Crystal, Symmetry, Functional, Field gradient Vzz (Nb) [×10²¹ V/m²], Field gradient's asymmetry (Nb), Quadrupole coupling size (Nb) [MHz], Highest NQR line (Nb) [MHz], Field gradient Vzz (Ga) [×10²¹ V/m²], Field gradient's asymmetry (Ga)
NbNi6Ga, P-6m2, r²SCAN, -2.82, 0.00, 21.8, 3.63, -0.59, 0.00